When the surface reaction CHC(CF)O_ads → CHC(C)O_ads + F_ads on single-crystal Cu(111) is calculated with rev-vdW-DF2, the C-F separation at the saddle point for the dissociating bond is 2.03 Å, the imaginary frequency of the transition state (magnitude, rigid slab) is 258 cm^-1, the total net Bader charge of the adsorbed species in the TS geometry is -1.37 e and the zero-point energy contribution to the forward activation barrier is -0.08 eV.